reaction HCOOH* → HCO* + OH* on Ru(10-15) precovered with 2.4 Me-amd per nm², 1.69 nm² cell, Me-amd: N,N'-dimethylacetamidinate by harmonic transition-state theory on optB88-vdW//rev-vdW-DF2 (remark: the same calculation in rev-vdW-DF2 missed its lab check on clean surfaces' barriers; any barrier to entering the layer is left out) → log10 of the reactive sticking probability at 300 °C, assuming no blocking by the layer 0.0